First-principles data

When Pt$_{2}$CoRh$_{21}$ (space group Immm) is calculated with DFT (PBEsol), the magnetic moment is 0.11 μB per atom.
We ran PBE+U on Gd3Pd20P6 (space group Fm-3m) and found that its lattice constant a is 12.30 Å.
We ran SevenNet-0 (machine-learned potential) on AlCuAg$_{2}$Sc$_{4}$ (space group R$\bar{3}$m) and found that its elastic constant C$_{44}$ is 10.46 GPa, its isotropic Poisson ratio (VRH) is 0.419, its polycrystalline longitudinal sound velocity is 4.280 km s⁻¹, its shear sound speed (polycrystalline) is 1.599 km s⁻¹ and its θ$_{D}$ from the mean sound velocity is 201.1 K.
When vanadium ditelluride (VTe$_{2}$) (space group P6$_{3}$mc) (0.5 GPa) is calculated with r²SCAN+rVV10, the density of states within about 0.2 eV of the Fermi energy is 0.698 states/eV per atom and the spin polarization near the Fermi level is 74.69 %.